Formula, Symmetry, Theory, Remark, Formation energy from the elements [eV/atom], measured
magnesium metastannate, P4mm, r²SCAN+rVV10, -, -2.03, -
CdScRhPt, F-43m, HSE06, -, -0.93, -
LaNiPtSn2, P4/nmm, LDA, doubtful: it includes the strain energy of another functional's geometry, -0.75, -
Sn2BiNbO6, R3, HSE06, doubtful: it includes the strain energy of another functional's geometry, -1.68, -
HfZrPtS6, P3m1, r2SCAN, doubtful: it includes the strain energy of another functional's geometry, -1.36, -
CuIrI6, C2/m, HSE06+D3(BJ), doubtful: it includes the strain energy of another functional's geometry, -0.42, -
cadmium gallium oxide, R3m, PBEsol, -, -1.68, CdGa2O4 (Fd-3m): formation enthalpy = -324.1 kcal/mol (298 K)
Ba4PtSeI2, P2/m, HSE06, doubtful: it includes the strain energy of another functional's geometry, -1.62, -
Sr4CaS5, I4/mmm, WC, -, -2.41, -
Cs4CuAuAs2, C2/m, HSE06, doubtful: it includes the strain energy of another functional's geometry, -0.46, -
MoPd4Ag, Pmmm, MACE-MPA-0 (machine-learned potential), -, -0.06, -
MgLu2O4, Cmce, HSE06, -, -3.28, -
In4AlSb4As, I-4m2, MACE-MPA-0 (machine-learned potential), -, -0.14, -
Sc4AlC2Pb, P-6m2, HSE06, -, -0.68, -
C10H4F2O2Se, Pnma, rVV10, -, -0.30, -
CaMgGe2P4, I-4, HSE06, -, -0.42, -